First-principles data

Formula	Space group	System	Method	Remark	Result
(110) ZrAg4 surface	I4/m, no. 87	thickness t = 13.9 Å	GGA-PBEsol	-	density of states within about 0.2 eV of the Fermi level 0.415 states/eV per atom
Pd4Ag3	I4/mmm	(101) surface, 8.3 Å film	rev-vdW-DF2	-	density of states within about 0.2 eV of the Fermi level 0.939 states/eV per atom
HfAuAg	P4/mmm	(110) surface, 7.5 Å film	SOGGA	-	density of states within about 0.2 eV of the Fermi level 0.626 states/eV per atom
(11-20) Ti2CuAl4 surface	R3m, no. 160	thickness t = 5.6 Å	HSE12	-	density of states within about 0.2 eV of the Fermi level 0.431 states/eV per atom
BaAuSn	Imm2, no. 44	-	r²SCAN	-	density of states within about 0.2 eV of the Fermi level 0.315 states/eV per atom
ordered Ca3Ga0.5Al0.5	-	(100) surface slab, film thickness ca. 13 Å, Miller indices {110} referred to the underlying tetragonal lattice	GGA-PBEsol	-	density of states within about 0.2 eV of the Fermi level 0.901 states/eV per atom
Mn2Ga2Si	-	(0001) surface slab, around 10 Å in thickness, indices relative to the ordered structure's axes, outermost Ga exchanged for Al	GGA-PBEsol	-	density of states within about 0.2 eV of the Fermi level 0.596 states/eV per atom; spin polarisation near the Fermi level 29.53 %; largest spin moment on one atom 2.779 μB
(110) Cu8Al surface	I4/mmm, no. 139	thickness t = 10.8 Å	GGA-PBEsol	doubtful	density of states within about 0.2 eV of the Fermi level 0.394 states/eV per atom
HfNbCoSi2	C2/m, no. 12	-	GGA-PBEsol	-	density of states within about 0.2 eV of the Fermi level 0.582 states/eV per atom; shear modulus (Hill average) 113.3 GPa; Young's modulus (Hill average) 285.4 GPa; Poisson's ratio (Hill average) 0.259; longitudinal speed of sound in a polycrystal 6.281 km/s; transverse speed of sound in a polycrystal 3.581 km/s
AuAsTe	C2/m	(100) surface, 11.5 Å film	r²SCAN	-	density of states within about 0.2 eV of the Fermi level 0.137 states/eV per atom
(10-10) Y2SnN surface	P6_3/mmc, no. 194	thickness t = 15.1 Å	DFT-LDA	-	density of states within about 0.2 eV of the Fermi level 0.482 states/eV per atom
TaRu2Ge	-	(100) surface slab, around 8 Å in thickness, indices relative to the ordered structure's axes, outermost Ru exchanged for Cu	DFT-LDA	-	density of states within about 0.2 eV of the Fermi level 0.679 states/eV per atom
(010) Sc2CuGe2 surface	C2/m, no. 12	thickness t = 6.0 Å	HSE	-	density of states within about 0.2 eV of the Fermi level 0.451 states/eV per atom
(100) CrFe2Pd8 surface	C2/m, no. 12	thickness t = 13.2 Å	HISS	not the ground state; doubtful: the run may have ended in a false, metastable or unconverged electronic or spin state	density of states within about 0.2 eV of the Fermi level 0.235 states/eV per atom; spin polarisation near the Fermi level -23.33 %; largest spin moment on one atom 3.656 μB
(100) ScCuB surface	Cmcm, no. 63	thickness t = 3.4 Å	GAM	-	density of states within about 0.2 eV of the Fermi level 1.009 states/eV per atom
Y6Al2C	Fm-3m	(111) surface, 22.1 Å film	r²SCAN	-	density of states within about 0.2 eV of the Fermi level 0.651 states/eV per atom
(010) La2YRhPd2Sn3 surface	Amm2, no. 38	thickness t = 6.5 Å	HISS	-	density of states within about 0.2 eV of the Fermi level 0.447 states/eV per atom
(110) Sc5Al3 surface	P4/mmm, no. 123	thickness t = 6.6 Å	r²SCAN	-	density of states within about 0.2 eV of the Fermi level 1.141 states/eV per atom
MnP-type platinum monogermanide	Pnma, no. 62	-	MS0	-	density of states within about 0.2 eV of the Fermi level 0.245 states/eV per atom
Ta2NbRu	Fm-3m	-	GGA-PBEsol	-	density of states within about 0.2 eV of the Fermi level 0.612 states/eV per atom; mean Fermi velocity 5.083 10⁵ m/s
ScNiAlN	P4/nmm, no. 129	-	MS-B86bl	-	density of states within about 0.2 eV of the Fermi level 0.374 states/eV per atom
strontium monogermanide (SrGe)	-	(001) surface slab, ~10 Å thick, outermost Sr replaced by Ca	r²SCAN	-	density of states within about 0.2 eV of the Fermi level 0.289 states/eV per atom
Mg2PdAl	P63/mmc	(0001) surface, 12.9 Å film	GGA-PBEsol	doubtful	density of states within about 0.2 eV of the Fermi level 0.349 states/eV per atom
(001) CoGa2 surface	Cmcm, no. 63	thickness t = 17.2 Å	GGA-PBEsol	-	density of states within about 0.2 eV of the Fermi level 0.495 states/eV per atom
(010) Ti3ZnAl surface	Cmcm, no. 63	thickness t = 10.3 Å	HSE12	-	density of states within about 0.2 eV of the Fermi level 0.842 states/eV per atom
(100) Ag2CuSnTe4 surface	I-42m, no. 121	thickness t = 12.2 Å	BEEF-vdW	-	density of states within about 0.2 eV of the Fermi level 0.432 states/eV per atom
PtPd3	P-6m2	(11-20) surface, 6.8 Å film	optB88-vdW	-	density of states within about 0.2 eV of the Fermi level 1.931 states/eV per atom
Ti5Zn4Al	P4/mmm	(110) surface, 5.9 Å film	HSE	-	density of states within about 0.2 eV of the Fermi level 0.430 states/eV per atom; spin polarisation near the Fermi level 1.34 %; largest spin moment on one atom 1.463 μB
(0001) Y2Pt6P surface	R-3m, no. 166	thickness t = 22.7 Å	HSE03	-	density of states within about 0.2 eV of the Fermi level 0.252 states/eV per atom
(110) Sc4Ni2GaGe4 surface	C2/m, no. 12	thickness t = 3.8 Å	HSE	-	density of states within about 0.2 eV of the Fermi level 0.523 states/eV per atom
CaNbIr2Al	I-4m2, no. 119	-	HSE	-	density of states within about 0.2 eV of the Fermi level 0.581 states/eV per atom
(110) Ta3Ru2Al surface	P4/mmm, no. 123	thickness t = 8.4 Å	r²SCAN	-	density of states within about 0.2 eV of the Fermi level 0.557 states/eV per atom